Computed values

Cl6HPu [C2/c]; r2SCAN+rVV10 shifted to the HSE06 gap; calculated absorption onset energy minus bandgap 0.23 eV; optical absorption edge at 10 μm⁻¹ (direct transitions only) 2.52 eV; absorption coefficient at 589 nm from direct transitions 0.34 per μm; ideal solar conversion efficiency of a 0.5 micron thick PV cell without phonon-assisted absorption 17.0 %
CeCsPo2 [R-3m]; r2SCAN+rVV10; average volume of cesium atoms by Bader partitioning 41.9 Å^3; average volume of cerium atoms by Bader partitioning 24.3 Å^3; average volume of polonium atoms by Bader partitioning 56.0 Å^3
Rb2K2ZnSb2 [R-3m]; r2SCAN+rVV10; effective mass of holes in the a–b plane 2.5 mₑ; hole eff. mass (c direction) 4.9 mₑ
C6H6KLiO7 [P-1]; r2SCAN+rVV10; 2p-projected electron count per O site in the occupied bands 4.8; barycentre of the filled part of the O 2p band referenced to the valence band edge Ev -2.98 eV
Sc2Te [Immm]; r²SCAN; elastic constant C11 128 GPa; elastic constant C12 25.4 GPa; elastic constant C13 46.4 GPa; elastic constant C22 137 GPa; elastic constant C23 39.9 GPa; elastic constant C33 127 GPa
La2Cu2O5 [Ima2]; HSE06; maximum magnitude of the atomic-sphere moment μ(Cu) 0.69 μB
Cl6CoInTl [C2]; r2SCAN+U+rVV10 shifted to the HSE06 gap; optical absorption edge at 1 μm⁻¹ (direct transitions only) 4.11 eV; calculated absorption onset energy minus bandgap 0.35 eV; optical absorption edge at 10 μm⁻¹ (direct transitions only) 4.84 eV; absorption coefficient at 589 nm from direct transitions 0.00 per μm; ideal solar conversion efficiency of a 0.5 micron thick PV cell without phonon-assisted absorption 0.1 %
C4H4Li2O6 [P2_1/c]; r2SCAN+rVV10; effective mass of electrons 5.20 mₑ
CoHf3Se6 [R-3]; r²SCAN (remark: metallic, and in good metals electrons carry most of the heat); Pugh's ratio B/G 1.45; longitudinal acoustic velocity 3.77 km/s; vt 2.26 km/s; average sound velocity 2.50 km/s; characteristic Debye temperature Θ 265 K; minimum lattice thermal conductivity 0.59 W m⁻¹ K⁻¹
Cd2F8MnSr [I-4]; r2SCAN+U; m(Mn) 4.26 μB
cubic B7ClCr3O13; r2SCAN+U; calculated VBM–CBM gap 2.7 eV
BaN4Ni2 [Cmmm]; r²SCAN; average volume of barium atoms by Bader partitioning 26.0 Å^3; average volume of nickel atoms by Bader partitioning 17.1 Å^3; average volume of nitrogen atoms by Bader partitioning 11.0 Å^3
AgAu2Zn6 [C2/m]; r²SCAN; free-carrier plasma frequency 7.54 eV; root mean square (RMS) electron velocity on the Fermi surface 11.0 ×10⁵ m/s; ρ0 × λ 10.1 ×10⁻¹⁶ Ω m²; ħω_p,min 6.65 eV; largest principal value of ωp 8.10 eV; resistivity scaling figure of merit ρλ for the best axis 9.28 ×10⁻¹⁶ Ω m²
Al3Ca4Cu2 [C2/m]; r²SCAN; width of the hyperbolic region 0.00 eV; average interband ε₂ between 800 and 2500 nm 36
ScMn2Pt9 [P4/mmm]; r²SCAN; ρλ along the worst axis 11.6 ×10⁻¹⁶ Ω m²; current spin polarisation P 12 %
Ag2Ba2Sr3 [C2/m]; r²SCAN; formation energy from the elements -0.2 eV atom⁻¹